DFT results

Pb3Se2Br2 (space group C2/m) by r2SCAN+rVV10 → number of electrons in occupied 6s states per Pb atom 2.0, occupied Pb 6s band center relative to the valence band maximum -7.21 eV, number of electrons in occupied 6p states per Pb atom 1.5, number of electrons in occupied 4p states per Se atom 4.6, occupied Se 4p band center relative to the valence band maximum -1.93 eV, number of electrons in occupied 4p states per Br atom 5.4